Computed values

## LaPd3Pt2 (space group P6/mmm), (11-20) surface
DFT (r2SCAN) results
surface energy σ: 1.6 J/m^2

## Ta3CrSe6 (space group P6_322)
DFT (r2SCAN) results
ΔHf: -0.9 eV/atom